Simulation summary

Within scalar-relativistic ωB97M-V, an isolated pair of neutral N and Ta atoms (lowest electronic state found, classical scattering by the repulsive part of the potential, by centre-of-mass energy) (remark: not checked against measurements) is found to have a momentum-transfer cross section (at 100 eV) of 2.63 Å², a momentum-transfer cross section (at 300 eV) of 1.65 Å², a momentum-transfer cross section (at 1000 eV) of 0.849 Å² and a momentum-transfer cross section (at 3000 eV) of 0.406 Å². Within scalar-relativistic r²SCAN, an isolated pair of neutral Fe atoms (lowest electronic state found, classical scattering by the repulsive part of the potential, by centre-of-mass energy) (remark: not checked against measurements) is found to have a momentum-transfer cross section (at 100 eV) of 2.89 Å², a momentum-transfer cross section (at 300 eV) of 1.84 Å², a momentum-transfer cross section (at 1000 eV) of 1.02 Å² and a momentum-transfer cross section (at 3000 eV) of 0.540 Å². an isolated neutral O–Pt atom pair (lowest electronic state found, classical scattering by the repulsive part of the potential, by centre-of-mass energy) was studied in scalar-relativistic CCSD(T) (remark: not checked against measurements), where its momentum-transfer cross section (at 100 eV) equals 2.86 Å², its momentum-transfer cross section (at 300 eV) equals 1.79 Å², its momentum-transfer cross section (at 1000 eV) equals 0.956 Å² and its momentum-transfer cross section (at 3000 eV) equals 0.466 Å². an isolated neutral C–Na atom pair (lowest electronic state found, classical scattering by the repulsive part of the potential, by centre-of-mass energy) was studied in scalar-relativistic ωB97M-V (remark: not checked against measurements), where its momentum-transfer cross section (at 100 eV) equals 1.52 Å², its momentum-transfer cross section (at 300 eV) equals 0.775 Å², its momentum-transfer cross section (at 1000 eV) equals 0.314 Å² and its momentum-transfer cross section (at 3000 eV) equals 0.106 Å². Within scalar-relativistic PBE0, an isolated neutral Be–F atom pair (lowest electronic state found, classical scattering by the repulsive part of the potential, by centre-of-mass energy) (remark: not checked against measurements) is found to have a momentum-transfer cross section (at 100 eV) of 1.15 Å², a momentum-transfer cross section (at 300 eV) of 0.526 Å², a momentum-transfer cross section (at 1000 eV) of 0.177 Å² and a momentum-transfer cross section (at 3000 eV) of 0.0559 Å². an isolated pair of neutral In and Hg atoms (lowest electronic state found, classical scattering by the repulsive part of the potential, by centre-of-mass energy) was studied in scalar-relativistic PBE0 (remark: not checked against measurements), where its momentum-transfer cross section (at 100 eV) equals 5.86 Å², its momentum-transfer cross section (at 300 eV) equals 3.85 Å², its momentum-transfer cross section (at 1000 eV) equals 2.21 Å² and its momentum-transfer cross section (at 3000 eV) equals 1.24 Å². Within scalar-relativistic ωB97M-V, an isolated neutral Ge–Mo atom pair (lowest electronic state found, classical scattering by the repulsive part of the potential, by centre-of-mass energy) (remark: not checked against measurements) is found to have a momentum-transfer cross section (at 100 eV) of 4.38 Å², a momentum-transfer cross section (at 300 eV) of 2.71 Å², a momentum-transfer cross section (at 1000 eV) of 1.46 Å² and a momentum-transfer cross section (at 3000 eV) of 0.791 Å². Within scalar-relativistic ωB97M-V, an isolated neutral Li–Cl atom pair (lowest electronic state found, classical scattering by the repulsive part of the potential, by centre-of-mass energy) (remark: not checked against measurements) is found to have a momentum-transfer cross section (at 100 eV) of 1.49 Å², a momentum-transfer cross section (at 300 eV) of 0.693 Å², a momentum-transfer cross section (at 1000 eV) of 0.260 Å² and a momentum-transfer cross section (at 3000 eV) of 0.0815 Å². an isolated neutral Ne–Sn atom pair (lowest electronic state found, classical scattering by the repulsive part of the potential, by centre-of-mass energy) was studied in scalar-relativistic r²SCAN (remark: not checked against measurements), where its momentum-transfer cross section (at 100 eV) equals 3.45 Å², its momentum-transfer cross section (at 300 eV) equals 2.07 Å², its momentum-transfer cross section (at 1000 eV) equals 1.00 Å² and its momentum-transfer cross section (at 3000 eV) equals 0.472 Å². Within scalar-relativistic CCSD(T), an isolated pair of neutral Ge and Cs atoms (lowest electronic state found, classical scattering by the repulsive part of the potential, by centre-of-mass energy) (remark: not checked against measurements) is found to have a momentum-transfer cross section (at 100 eV) of 5.15 Å² and a momentum-transfer cross section (at 300 eV) of 3.12 Å².